First-principles data

Crystal; Symmetry; System; Functional; Remark; Substitutional energy [eV]
Cd6ZnS4Se3; No. 160; P_{S} defect (site 3 of 4), 1 of 12 replaced; r²SCAN+D3(BJ)-ATM; doubtful: it includes the strain energy of another functional's geometry; 2.7
HfZrIr6; No. 123; vanadium on the Zr site, 1 of 4 replaced; r²SCAN+SOC; doubtful: it includes the strain energy of another functional's geometry; 1.1
SrBi2O4; No. 12; Pd_{Bi} defect (site 2 of 2), 1 of 8 replaced; r²SCAN+rVV10; -; 2.8
Cd3PI3; No. 6; As_{P} defect, 1 of 4 replaced; HSE06; -; -0.1